First-principles data

Crystal; Space group; System; Theory; Remark; Result
In2SbBi; P4mm; -; PBE+D3; doubtful; density of states within about 0.4 eV of the Fermi level 0.276 states/eV per atom
orthorhombic MnFe2PtNi8; Pmmm, No. 47; -; r2SCAN; -; "density of states within about 0.4 eV of the Fermi level 0.531 states/eV per atom; spin polarisation near the Fermi level -43.34 %; largest spin moment on one atom 3.567 μB"
VSn4S9Se; P3m1; +2.4% biaxial strain in the (0001) plane; PBEsol; -; "density of states within about 0.4 eV of the Fermi level 0.223 states/eV per atom; spin polarisation near the Fermi level 74.53 %; largest spin moment on one atom 1.325 μB"
trigonal InAu2Sb3; P3m1, No. 156; -; PBEsol; -; density of states within about 0.4 eV of the Fermi level 0.396 states/eV per atom
orthorhombic CdCoO2; Pmc21, No. 26; magnetic moments reversed on every other (001) plane; PBE+U; doubtful; density of states within about 0.4 eV of the Fermi level 0.120 states/eV per atom
HfTiVN3; P3m1; -; WC; -; density of states within about 0.4 eV of the Fermi level 0.525 states/eV per atom
NbW3S7Se; Pm; +0.75% uniaxial strain along [010]; vdW-DF2; doubtful; density of states within about 0.4 eV of the Fermi level 0.235 states/eV per atom
Ta2Nb2V3N7; C2/m; +2.4% biaxial strain in the (001) plane; r2SCAN; -; "density of states within about 0.4 eV of the Fermi level 0.549 states/eV per atom; energy relative to the unstrained cell 12.77 meV/atom; mean in-plane stress, positive in tension 8.409 GPa"